Relaxed structures from a DFT study of a Si dangling bond (backed by three C) near the interface of nitrided SiO2 on the polar faces of 4H-SiC

They can include metastable forms and reference structures, such as a clean host or a free molecule. Learned potentials proposed many of the starting structures, and made any amorphous part.

A reaction's end (C83H5N14O62Si122, net moment 1 μB), relaxed in r2SCAN:
286
Lattice="11.0972 0 0 -0.4268 11.089 0 -0.4669 -0.38 26.8402" pbc="T T T"
C 7.982 0.704 0.545
C 2.023 2.061 0.714
C 3.283 7.289 0.695
C 0.205 7.95 0.686
C 10.126 2.941 0.796
C 6.337 6.516 0.754
N 5.001 1.379 0.923
C 1.211 5.06 0.864
N 8.37 8.787 0.886
N 5.401 9.567 0.865
N 2.445 10.251 0.941
N 10.539 10.972 0.896
N 7.09 3.609 0.97
N 4.189 4.286 0.971
N 9.246 5.825 1.005
Si 9.725 1.137 1.308
Si 5.024 7.854 1.28
Si 1.99 8.552 1.332
Si 10.042 9.29 1.295
Si 7.099 10.009 1.254
Si 1.573 0.326 1.36
Si 6.676 1.904 1.352
Si 3.754 2.59 1.362
Si 0.76 3.334 1.426
Si 8.773 4.137 1.43
Si 5.838 4.778 1.435
Si 2.94 5.516 1.427
Si 8.045 7.077 1.403
Si 4.135 10.759 1.361
Si -0.162 6.251 1.465
C 1.573 0.379 3.249
C 9.679 1.135 3.212
C 6.705 1.857 3.242
C 4.989 7.774 3.197
C 1.988 8.498 3.228
C 10.121 9.24 3.208
C 7.124 10.03 3.184
C 4.138 10.734 3.248
C 3.708 2.592 3.258
C 0.741 3.335 3.292
C 8.827 4.089 3.297
C 5.851 4.829 3.301
C 2.878 5.564 3.294
C -0.124 6.288 3.316
C 7.976 7.058 3.277
Si 8.833 10.488 3.844
Si 6.272 0.141 3.877
Si 3.283 0.87 3.89
Si 0.295 1.605 3.884
Si 8.402 2.354 3.888
Si 5.422 3.09 3.898
Si 2.449 3.829 3.912
Si 10.542 4.562 3.921
Si 7.552 5.329 3.92
Si 4.579 6.064 3.904
Si 1.587 6.787 3.907
Si 9.685 7.539 3.904
Si 6.695 8.298 3.858
Si 3.706 9.007 3.862
Si 0.717 9.739 3.872
C 6.271 0.138 5.779
C 3.285 0.874 5.785
C 0.295 1.608 5.776
C 8.407 2.352 5.782
C 5.427 3.094 5.787
C 2.442 3.834 5.795
C 10.543 4.57 5.8
C 7.553 5.325 5.801
C 4.575 6.064 5.791
C 1.582 6.791 5.796
C 9.683 7.538 5.79
C 6.69 8.283 5.767
C 3.706 9.004 5.771
C 0.722 9.737 5.77
C 8.831 10.481 5.752
Si 1.576 0.371 6.396
Si 9.685 1.11 6.391
Si 6.702 1.86 6.413
Si 3.722 2.601 6.409
Si 0.731 3.336 6.406
Si 8.828 4.085 6.405
Si 5.847 4.824 6.418
Si 2.871 5.563 6.412
Si -0.133 6.305 6.408
Si 7.974 7.051 6.415
Si 4.99 7.785 6.414
Si 2.002 8.514 6.418
Si 10.112 9.259 6.408
Si 7.124 9.999 6.403
Si 4.136 10.73 6.409
C 1.579 0.367 8.277
C 9.684 1.106 8.271
C 6.701 1.864 8.303
C 3.727 2.605 8.288
C 0.73 3.338 8.287
C 8.822 4.091 8.278
C 5.843 4.823 8.308
C 2.872 5.563 8.291
C -0.139 6.31 8.286
C 7.976 7.047 8.309
C 4.987 7.779 8.307
C 2 8.513 8.317
C 10.113 9.262 8.303
C 7.122 9.996 8.298
C 4.134 10.729 8.307
Si -0.122 -0.104 8.933
Si 7.981 0.631 8.932
Si 4.992 1.368 8.937
Si 2.029 2.081 8.886
Si 10.088 2.839 8.866
Si 7.125 3.594 8.934
Si 4.139 4.329 8.946
Si 1.157 5.097 8.889
Si 9.261 5.808 8.933
Si 6.268 6.548 8.942
Si 0.286 8.024 8.949
Si 8.406 8.774 8.939
Si 5.415 9.497 8.943
Si 3.281 7.281 8.951
Si 2.425 10.237 8.951
C 2.039 2.071 10.749
C 10.08 2.838 10.715
C -0.115 -0.095 10.841
C 7.982 0.636 10.829
C 4.987 1.369 10.833
C 7.131 3.599 10.83
C 1.157 5.108 10.751
C 9.264 5.805 10.837
C 6.27 6.547 10.839
C 8.409 8.781 10.835
C 5.408 9.487 10.843
C 4.142 4.331 10.857
C 3.271 7.272 10.856
C 0.272 8.02 10.86
C 2.418 10.232 10.864
Si 0.725 3.337 11.154
Si 9.702 1.146 11.438
Si 6.694 1.875 11.443
Si 8.859 4.066 11.438
Si 7.983 7.053 11.448
Si 1.584 0.397 11.502
Si 3.699 2.603 11.464
Si 5.861 4.825 11.482
Si 2.837 5.543 11.488
Si -0.129 6.279 11.492
Si 4.977 7.753 11.484
Si 1.978 8.497 11.485
Si 10.111 9.283 11.48
Si 7.114 10.002 11.457
Si 4.135 10.729 11.462
C 0.727 3.33 12.879
C 9.719 1.174 13.339
C 6.677 1.886 13.314
C 7.986 7.07 13.319
C 7.104 10.006 13.343
C 3.683 2.614 13.375
C 8.894 4.053 13.353
C 5.9 4.836 13.401
C 2.816 5.504 13.424
C 4.951 7.721 13.395
C 1.96 8.488 13.371
C 10.106 9.316 13.396
C 4.131 10.715 13.355
C 1.587 0.419 13.495
C -0.137 6.257 13.451
Si 0.351 1.841 13.903
Si 8.4 2.364 13.927
Si 2.206 3.739 13.893
Si -0.383 4.384 13.905
Si 7.661 5.336 13.94
Si 3.677 8.984 13.916
Si 8.794 10.558 13.949
Si 6.252 0.159 13.952
Si 3.329 0.891 14.011
Si 5.417 3.131 13.994
Si 9.666 7.589 13.969
Si 6.663 8.261 13.983
Si 4.543 5.965 14.054
Si 1.562 6.733 14.084
Si 0.716 9.747 14.07
C 0.728 3.302 15.2
O 7.997 5.412 15.549
O 3.5 8.928 15.549
O 3.632 0.971 15.638
O 8.385 2.203 15.57
O 8.545 10.751 15.591
N 6.295 0.422 15.698
O 4.509 5.671 15.696
N 9.507 7.781 15.691
N 6.501 8.159 15.678
N 5.368 3.11 15.758
N 0.752 9.429 15.82
N 1.64 6.796 15.867
H 5.579 8.299 16.068
Si 7.914 0.772 16.203
Si 5.05 1.474 16.299
H 0.712 3.276 16.29
Si 2.143 8.435 16.296
H 7.196 8.578 16.284
Si 8.996 6.309 16.446
Si 4.999 4.504 16.733
O 10.376 5.446 16.714
Si -0.595 8.776 16.706
Si 0.627 6.254 17.187
O 6.113 5.188 17.708
O 0.05 7.686 17.734
H 7.592 9.341 17.706
O 7.9 0.898 17.785
O 3.912 3.939 17.841
O 8.249 6.744 17.785
O 2.615 8.428 17.822
O 9.826 9.721 17.833
O 4.9 1.523 17.918
Si 6.875 6.347 18.529
O 1.173 5.658 18.617
O 5.959 7.681 18.713
Si 4 2.6 18.764
O 0.27 0.694 18.876
O 2.519 2.002 18.991
Si 10.02 10.491 19.237
Si 7.612 0.392 19.285
Si 2.465 8.861 19.36
O 2.058 10.427 19.36
O 6 10.362 19.358
Si 1.726 0.753 19.593
O 8.989 -0.266 19.777
Si 5.529 8.845 19.765
O 7.424 5.802 19.944
Si 0.682 6.38 20.028
O 3.938 8.783 20.009
O 10.14 6.218 20.116
O 1.426 7.845 20.091
O 7.422 1.736 20.157
O 4.641 2.818 20.223
O -0.379 9.821 20.576
Si 8.801 5.526 20.754
O 8.93 3.899 20.878
O 1.444 0.858 21.199
O 6.226 8.452 21.161
Si 7.924 2.715 21.358
O 1.193 5.66 21.392
Si 5.131 2.621 21.747
Si 0.216 10.674 21.848
O 6.552 3.387 21.921
O 5.436 1.076 22.155
O 8.571 6.154 22.216
O 7.604 10.429 22.164
O 8.658 1.841 22.512
Si 6.611 9.213 22.518
O 10.531 0.053 22.788
O 3.981 3.122 22.751
O 1.26 9.892 22.811
Si 8.974 0.332 23.012
Si 1.292 5.787 22.996
O 5.315 9.817 23.262
O 2.345 6.928 23.444
Si 5.277 0.245 23.537
O 1.831 4.378 23.547
Si 7.728 6.615 23.494
O 7.341 8.17 23.467
O 6.394 5.711 23.66
O -0.101 6.13 23.73
O 3.715 0.227 23.867
Si 3.182 3.664 24.037
Si 2.037 10.355 24.165
O 8.616 0.011 24.576
O 4.589 7.319 24.693
O 6.134 0.879 24.779
O 4.199 4.681 24.778
Si 5.296 5.863 24.826
O 8.633 6.528 24.81
Si 2.992 7.524 24.791
O 2.579 9.061 24.941
O 1.504 0.131 25.128
O 2.644 2.535 25.065
Si 10.125 6.051 25.093
O -0.058 2.156 25.205
O 8.266 2.37 25.347
Si 7.595 0.87 25.515
O 9.985 4.468 25.458
Si 1.42 1.654 25.679
Si 9.732 2.911 25.819
O 2.525 6.699 26.117
O -0.29 7.147 26.115
O 6.13 5.863 26.204
H 0.79 4.685 26.614

A reaction's end (C83H5N14O62Si122, net moment 1 μB), relaxed in HSE06:
286
Lattice="11.0972 0 0 -0.4268 11.089 0 -0.4669 -0.38 26.8402" pbc="T T T"
C 7.99 0.699 0.559
C 2.032 2.061 0.729
C 3.291 7.292 0.707
C 0.207 7.945 0.697
C 10.131 2.939 0.818
C 6.337 6.52 0.767
N 5.008 1.378 0.946
C 1.214 5.059 0.884
N 8.373 8.787 0.909
N 5.405 9.566 0.889
N 10.544 10.97 0.919
N 7.095 3.609 0.99
N 4.194 4.285 0.995
N 9.249 5.824 1.028
N 2.45 10.249 0.961
Si 9.73 1.135 1.329
Si 5.027 7.856 1.308
Si 10.046 9.287 1.316
Si 7.102 10.007 1.276
Si 1.578 0.324 1.38
Si 6.684 1.903 1.371
Si 3.761 2.589 1.385
Si 0.766 3.333 1.443
Si 2.945 5.518 1.445
Si 8.047 7.078 1.424
Si 1.993 8.55 1.351
Si 4.139 10.759 1.387
Si 8.775 4.135 1.453
Si 5.843 4.779 1.455
Si -0.16 6.25 1.488
C 9.682 1.134 3.228
C 4.992 7.775 3.216
C 1.99 8.498 3.244
C 10.125 9.238 3.224
C 7.128 10.031 3.2
C 1.578 0.381 3.264
C 6.71 1.858 3.258
C 3.712 2.592 3.275
C 0.745 3.334 3.307
C 8.83 4.089 3.316
C 5.856 4.83 3.317
C 2.881 5.567 3.309
C -0.121 6.289 3.335
C 7.977 7.058 3.294
C 4.141 10.734 3.268
Si 6.275 0.142 3.89
Si 3.286 0.871 3.904
Si 0.298 1.604 3.896
Si 8.406 2.354 3.9
Si 5.425 3.091 3.91
Si 2.453 3.831 3.924
Si 10.545 4.562 3.934
Si 7.556 5.33 3.934
Si 4.582 6.064 3.918
Si 1.589 6.788 3.919
Si 9.687 7.539 3.917
Si 6.698 8.299 3.873
Si 3.707 9.007 3.876
Si 0.72 9.741 3.885
Si 8.838 10.487 3.857
C 6.274 0.139 5.789
C 3.287 0.874 5.796
C 0.298 1.608 5.785
C 8.411 2.352 5.792
C 5.43 3.094 5.797
C 2.445 3.835 5.805
C 10.546 4.57 5.811
C 7.555 5.326 5.813
C 4.577 6.064 5.802
C 1.585 6.791 5.807
C 9.685 7.539 5.803
C 6.692 8.283 5.778
C 3.708 9.004 5.781
C 0.724 9.737 5.78
C 8.834 10.481 5.761
Si 1.577 0.371 6.402
Si 9.688 1.111 6.397
Si 6.705 1.861 6.418
Si 3.725 2.602 6.415
Si 0.733 3.336 6.41
Si 8.831 4.086 6.41
Si 5.849 4.825 6.424
Si 2.873 5.563 6.419
Si -0.131 6.305 6.415
Si 7.976 7.052 6.422
Si 4.992 7.785 6.42
Si 2.004 8.514 6.424
Si 10.115 9.261 6.415
Si 7.127 9.999 6.406
Si 4.138 10.73 6.415
C 1.579 0.368 8.282
C 9.686 1.108 8.277
C 6.702 1.866 8.307
C 3.728 2.607 8.293
C 0.732 3.341 8.292
C 8.824 4.094 8.284
C 5.843 4.825 8.313
C 2.873 5.565 8.298
C -0.138 6.312 8.294
C 7.977 7.049 8.317
C 4.988 7.781 8.312
C 2 8.514 8.321
C 10.115 9.264 8.31
C 7.123 9.998 8.301
C 4.135 10.73 8.311
Si -0.121 -0.101 8.938
Si 7.982 0.633 8.929
Si 4.993 1.37 8.936
Si 2.029 2.083 8.887
Si 10.09 2.842 8.866
Si 7.127 3.597 8.933
Si 4.139 4.33 8.948
Si 1.159 5.098 8.893
Si 9.263 5.81 8.936
Si 6.268 6.55 8.941
Si 8.408 8.777 8.938
Si 5.416 9.5 8.941
Si 3.282 7.283 8.953
Si 0.287 8.027 8.952
Si 2.424 10.238 8.952
C 2.038 2.075 10.747
C 10.082 2.844 10.716
C -0.115 -0.09 10.845
C 7.983 0.64 10.826
C 4.99 1.372 10.829
C 7.133 3.606 10.827
C 1.158 5.114 10.758
C 9.265 5.809 10.843
C 6.269 6.553 10.841
C 8.407 8.787 10.836
C 5.407 9.493 10.842
C 4.141 4.333 10.858
C 3.271 7.273 10.859
C 0.273 8.026 10.86
C 2.414 10.23 10.86
Si 0.727 3.34 11.147
Si 9.7 1.156 11.433
Si 6.698 1.881 11.429
Si 8.86 4.066 11.437
Si 7.985 7.057 11.433
Si 7.112 10.013 11.43
Si 1.591 0.403 11.502
Si 3.695 2.6 11.458
Si 5.861 4.825 11.469
Si 2.836 5.545 11.488
Si -0.124 6.286 11.492
Si 4.97 7.76 11.468
Si 1.978 8.499 11.48
Si 10.113 9.284 11.474
Si 4.126 10.734 11.452
C 0.727 3.328 12.873
C 9.718 1.18 13.334
C 6.675 1.894 13.303
C 7.978 7.077 13.326
C 7.101 10.023 13.331
C 4.129 10.716 13.346
C 3.679 2.618 13.367
C 8.899 4.061 13.359
C 5.902 4.832 13.389
C 2.82 5.503 13.432
C 4.956 7.722 13.404
C 1.952 8.487 13.373
C 10.103 9.318 13.393
C 1.585 0.421 13.487
C -0.138 6.255 13.451
Si 6.236 0.184 13.918
Si 0.351 1.834 13.902
Si 8.4 2.367 13.9
Si 2.206 3.735 13.887
Si -0.377 4.382 13.896
Si 7.657 5.329 13.92
Si 6.667 8.288 13.858
Si 3.663 8.992 13.896
Si 8.807 10.57 13.936
Si 3.325 0.895 13.983
Si 5.406 3.128 13.975
Si 4.547 5.952 14.04
Si 9.677 7.59 13.952
Si 1.56 6.732 14.074
Si 0.71 9.756 14.064
C 0.728 3.295 15.187
O 8.372 2.207 15.549
O 7.955 5.466 15.542
O 3.509 8.917 15.537
O 3.627 0.966 15.618
O 8.507 10.732 15.576
N 6.288 0.395 15.685
N 5.369 3.106 15.744
O 4.606 5.714 15.705
N 9.49 7.779 15.685
N 6.52 8.437 15.723
N 0.747 9.419 15.813
N 1.642 6.789 15.863
H 6.068 9.332 15.956
H 5.943 7.703 16.132
Si 7.911 0.785 16.177
H 7.441 8.434 16.166
Si 5.035 1.471 16.275
H 0.714 3.266 16.275
Si 2.141 8.431 16.274
Si 9.02 6.293 16.434
Si 5.022 4.492 16.729
O 10.383 5.434 16.714
Si -0.594 8.767 16.699
Si 0.637 6.25 17.183
O 6.134 5.17 17.719
O 8.225 6.761 17.741
O 0.045 7.673 17.724
O 7.904 0.878 17.757
O 3.934 3.937 17.837
O 2.604 8.439 17.802
O 9.78 9.678 17.823
O 4.897 1.517 17.893
Si 6.9 6.319 18.547
O 1.176 5.653 18.613
Si 3.998 2.586 18.748
O 5.989 7.662 18.686
O 0.293 0.643 18.81
O 2.516 1.987 18.951
Si 10.025 10.469 19.211
Si 7.628 0.38 19.258
Si 2.476 8.855 19.343
O 6.046 10.319 19.28
O 2.086 10.421 19.376
Si 1.728 0.738 19.56
Si 5.55 8.83 19.737
O 9.007 -0.255 19.756
O 7.466 5.795 19.946
Si 0.698 6.372 20.031
O 3.961 8.763 19.962
O 7.417 1.715 20.132
O 10.158 6.196 20.123
O 1.442 7.836 20.073
O 4.621 2.782 20.216
O -0.372 9.824 20.559
Si 8.832 5.493 20.769
O 8.937 3.865 20.855
O 6.233 8.457 21.136
O 1.417 0.875 21.154
Si 7.917 2.692 21.336
O 1.201 5.672 21.402
Si 5.128 2.607 21.739
Si 0.214 10.691 21.828
O 6.547 3.381 21.875
O 5.451 1.073 22.164
O 8.586 6.096 22.233
O 7.632 10.404 22.151
O 8.635 1.824 22.497
Si 6.629 9.201 22.501
O 3.994 3.116 22.75
O 10.532 0.067 22.767
O 1.268 9.932 22.793
Si 8.975 0.324 23.007
Si 1.298 5.78 23.01
O 5.344 9.815 23.249
O 7.356 8.139 23.425
Si 5.299 0.236 23.543
O 1.849 4.367 23.527
Si 7.744 6.589 23.502
O 2.338 6.922 23.461
O 6.411 5.695 23.688
O -0.089 6.106 23.756
O 3.739 0.214 23.866
Si 3.194 3.659 24.036
Si 2.043 10.366 24.158
O 8.618 0.003 24.566
O 4.589 7.314 24.663
O 6.153 0.862 24.785
O 4.206 4.68 24.772
Si 5.297 5.865 24.837
O 8.651 6.537 24.813
Si 2.997 7.528 24.797
O 2.57 9.06 24.92
O 1.521 0.145 25.123
O 2.651 2.539 25.066
Si 10.134 6.044 25.119
O -0.044 2.166 25.227
O 8.288 2.351 25.359
Si 7.611 0.857 25.528
O 9.977 4.466 25.482
Si 1.433 1.66 25.695
Si 9.742 2.907 25.845
O 2.557 6.722 26.139
O -0.289 7.137 26.143
O 6.103 5.886 26.224
H 0.788 4.685 26.635

A reaction's end (C83H5N14O62Si122, net moment 1 μB), relaxed in HSE06:
286
Lattice="11.0972 0 0 -0.4268 11.089 0 -0.4669 -0.38 26.8402" pbc="T T T"
C 7.99 0.7 0.56
C 2.033 2.061 0.729
C 3.289 7.29 0.704
C 0.205 7.943 0.692
C 10.131 2.938 0.818
C 6.337 6.516 0.763
N 5.007 1.376 0.947
C 1.215 5.058 0.883
N 8.374 8.785 0.908
N 5.406 9.565 0.89
N 10.545 10.969 0.917
N 7.096 3.607 0.992
N 4.195 4.283 0.994
N 9.248 5.822 1.028
N 2.451 10.248 0.962
Si 9.731 1.132 1.327
Si 5.027 7.853 1.303
Si 1.992 8.549 1.347
Si 10.046 9.286 1.312
Si 7.104 10.006 1.274
Si 1.578 0.323 1.376
Si 6.683 1.901 1.369
Si 3.761 2.588 1.383
Si 0.767 3.331 1.442
Si 2.946 5.516 1.443
Si 8.046 7.075 1.42
Si 4.14 10.757 1.384
Si 8.776 4.135 1.45
Si 5.843 4.777 1.453
Si -0.161 6.248 1.483
C 9.683 1.132 3.227
C 4.992 7.772 3.213
C 1.991 8.495 3.241
C 10.125 9.237 3.221
C 7.128 10.029 3.199
C 1.578 0.378 3.262
C 6.71 1.855 3.256
C 3.713 2.59 3.274
C 0.746 3.332 3.306
C 8.831 4.086 3.314
C 5.856 4.828 3.316
C 2.882 5.564 3.308
C -0.121 6.287 3.332
C 7.977 7.056 3.291
C 4.141 10.732 3.266
Si 6.276 0.139 3.89
Si 3.286 0.869 3.903
Si 0.299 1.603 3.895
Si 8.407 2.351 3.901
Si 5.427 3.088 3.909
Si 2.454 3.828 3.923
Si 10.547 4.56 3.933
Si 7.556 5.328 3.932
Si 4.583 6.062 3.916
Si 1.59 6.786 3.918
Si 9.688 7.537 3.915
Si 6.697 8.297 3.871
Si 3.708 9.004 3.875
Si 0.721 9.737 3.882
Si 8.837 10.485 3.856
C 6.274 0.137 5.787
C 3.288 0.872 5.793
C 0.298 1.606 5.784
C 8.41 2.349 5.79
C 5.431 3.092 5.794
C 2.446 3.833 5.803
C 10.547 4.568 5.809
C 7.555 5.324 5.809
C 4.579 6.062 5.8
C 1.585 6.79 5.804
C 9.685 7.536 5.798
C 6.693 8.282 5.776
C 3.708 9.002 5.779
C 0.725 9.735 5.777
C 8.834 10.478 5.759
Si 1.579 0.369 6.4
Si 9.688 1.108 6.395
Si 6.705 1.858 6.419
Si 3.726 2.599 6.413
Si 0.734 3.334 6.41
Si 8.831 4.083 6.409
Si 5.85 4.823 6.424
Si 2.874 5.562 6.417
Si -0.131 6.303 6.412
Si 7.976 7.05 6.42
Si 4.992 7.783 6.42
Si 2.005 8.512 6.424
Si 10.115 9.257 6.413
Si 7.127 9.998 6.408
Si 4.139 10.728 6.414
C 1.581 0.364 8.278
C 9.687 1.103 8.272
C 6.703 1.862 8.306
C 3.731 2.603 8.29
C 0.733 3.336 8.29
C 8.824 4.089 8.279
C 5.845 4.821 8.31
C 2.875 5.561 8.293
C -0.137 6.309 8.287
C 7.978 7.045 8.311
C 4.99 7.777 8.309
C 2.002 8.511 8.319
C 10.116 9.26 8.305
C 7.124 9.994 8.3
C 4.136 10.727 8.309
Si -0.12 -0.106 8.933
Si 7.983 0.629 8.931
Si 4.994 1.366 8.936
Si 2.032 2.078 8.883
Si 10.089 2.837 8.861
Si 7.127 3.593 8.934
Si 4.142 4.327 8.946
Si 1.16 5.096 8.886
Si 9.264 5.806 8.932
Si 6.27 6.546 8.942
Si 0.288 8.022 8.949
Si 8.409 8.772 8.938
Si 5.417 9.495 8.942
Si 3.283 7.278 8.95
Si 2.427 10.235 8.951
C 2.042 2.067 10.742
C 10.08 2.835 10.708
C 1.159 5.109 10.745
C -0.113 -0.097 10.836
C 7.984 0.634 10.825
C 4.988 1.367 10.829
C 7.133 3.598 10.825
C 9.266 5.803 10.832
C 6.272 6.545 10.835
C 8.41 8.78 10.83
C 5.409 9.484 10.839
C 4.144 4.33 10.853
C 3.272 7.269 10.851
C 0.273 8.018 10.856
C 2.419 10.229 10.86
Si 0.727 3.335 11.135
Si 9.704 1.145 11.43
Si 6.696 1.874 11.435
Si 8.861 4.064 11.43
Si 7.985 7.051 11.439
Si 7.115 10 11.448
Si 1.586 0.396 11.497
Si 3.701 2.601 11.457
Si 5.863 4.824 11.477
Si 2.839 5.541 11.483
Si -0.126 6.277 11.486
Si 4.978 7.75 11.477
Si 1.979 8.494 11.476
Si 10.112 9.281 11.473
Si 4.136 10.727 11.454
C 0.728 3.328 12.858
C 9.721 1.172 13.328
C 6.678 1.885 13.303
C 8.898 4.051 13.341
C 7.988 7.069 13.307
C 7.103 10.004 13.33
C 4.131 10.713 13.344
C 3.683 2.614 13.364
C 5.904 4.834 13.393
C 2.817 5.5 13.416
C -0.136 6.253 13.44
C 4.951 7.717 13.384
C 1.959 8.483 13.361
C 10.106 9.315 13.385
C 1.587 0.418 13.483
Si 6.252 0.159 13.937
Si 0.352 1.841 13.882
Si 8.401 2.361 13.914
Si 2.204 3.736 13.874
Si -0.381 4.38 13.886
Si 7.666 5.335 13.926
Si 3.676 8.98 13.902
Si 8.792 10.557 13.936
Si 3.33 0.891 13.996
Si 5.417 3.13 13.984
Si 4.544 5.959 14.045
Si 9.669 7.586 13.957
Si 6.663 8.259 13.965
Si 1.562 6.73 14.074
Si 0.716 9.743 14.054
C 0.728 3.298 15.171
O 8.011 5.412 15.53
O 3.497 8.921 15.533
O 3.635 0.971 15.619
O 8.385 2.201 15.554
O 8.538 10.751 15.573
N 6.293 0.425 15.68
N 5.366 3.109 15.745
O 4.509 5.659 15.684
N 9.512 7.778 15.678
N 6.504 8.161 15.656
N 0.753 9.424 15.798
N 1.639 6.794 15.855
H 5.586 8.31 16.049
Si 7.91 0.772 16.183
Si 5.048 1.474 16.282
H 0.71 3.269 16.259
Si 2.138 8.433 16.274
H 7.21 8.564 16.253
Si 9.006 6.305 16.43
Si 5.003 4.499 16.724
O 10.384 5.443 16.698
Si -0.587 8.772 16.69
Si 0.628 6.254 17.176
O 6.117 5.188 17.693
O 0.051 7.682 17.717
H 7.608 9.321 17.708
O 7.893 0.892 17.765
O 3.928 3.934 17.841
O 8.254 6.733 17.767
O 2.599 8.448 17.802
O 9.857 9.725 17.819
O 4.897 1.519 17.898
Si 6.886 6.338 18.519
O 1.169 5.659 18.608
O 5.977 7.671 18.717
Si 4.005 2.59 18.755
O 0.277 0.698 18.867
O 2.523 1.997 18.977
Si 10.032 10.494 19.224
Si 7.618 0.38 19.263
Si 2.463 8.863 19.342
O 6.01 10.35 19.339
O 2.061 10.428 19.37
Si 1.729 0.755 19.586
O 8.995 -0.277 19.746
Si 5.533 8.839 19.754
O 7.44 5.79 19.928
Si 0.685 6.38 20.02
O 3.941 8.774 19.976
O 7.431 1.718 20.142
O 10.146 6.205 20.117
O 1.426 7.845 20.07
O 4.637 2.788 20.219
O -0.373 9.842 20.574
Si 8.809 5.507 20.746
O 8.934 3.88 20.86
O 1.444 0.874 21.189
O 6.208 8.464 21.161
Si 7.926 2.701 21.339
O 1.194 5.68 21.394
Si 5.136 2.61 21.742
Si 0.22 10.696 21.844
O 6.555 3.379 21.892
O 5.449 1.075 22.174
O 8.571 6.118 22.213
O 7.635 10.41 22.159
O 8.647 1.833 22.503
Si 6.627 9.21 22.513
O 10.538 0.073 22.786
O 3.997 3.119 22.751
O 1.264 9.922 22.811
Si 8.979 0.331 23.01
Si 1.297 5.783 22.998
O 5.352 9.825 23.279
O 7.356 8.151 23.441
O 1.848 4.371 23.52
Si 7.739 6.598 23.49
O 2.338 6.923 23.461
Si 5.296 0.244 23.553
O 6.405 5.703 23.682
O -0.089 6.108 23.752
O 3.736 0.214 23.881
Si 3.192 3.664 24.03
Si 2.043 10.363 24.168
O 8.616 0.013 24.571
O 4.586 7.317 24.681
O 6.145 0.879 24.798
O 4.201 4.684 24.774
Si 5.296 5.866 24.834
O 8.647 6.526 24.803
Si 2.993 7.526 24.799
O 2.568 9.058 24.936
O 1.522 0.143 25.136
O 2.648 2.546 25.066
Si 10.131 6.045 25.109
O -0.044 2.167 25.23
O 8.284 2.362 25.366
Si 7.607 0.866 25.526
O 9.984 4.469 25.488
Si 1.434 1.662 25.692
Si 9.742 2.91 25.843
O 2.548 6.716 26.14
O -0.295 7.138 26.14
O 6.105 5.876 26.223
H 0.788 4.683 26.634
